Within r²SCAN on HSE06 geometries, a vacancy–Ti defect pair (VIn–TiIn) in bixbyite diindium trioxide (defect charge -1, S = 1/2, In positions (6 × O, d_avg = 2.18 Å) and (6 × O, d_avg = 2.19 Å), ~C1 point symmetry) (remark: this charge is never the stable one) is found to have a total net spin on indium atoms of -0.03 electrons, a total net spin on oxygen atoms of 1.03 electrons and a total net spin on titanium atoms of 0.00 electrons.